First-principles data

CdAsP in I212121 by DD-r2SCANH with spin-orbit coupling → energy by which the lowest direct gap exceeds the band gap with the DD-r2SCANH functional 0.58 eV
zircon GdVO4 by r2SCAN+U with the gap of HSE06, with independent particles → optical constant k of the film at 248 nm 0.12, n (film, λ = 248 nm) 2.75